SOGGA run on Sn2Rh3Sr (space group P6mm, No. 183), on the lattice of CaRh3Sn2 finished: density of states within about 0.2 eV of the Fermi level = 0.551 states/eV per atom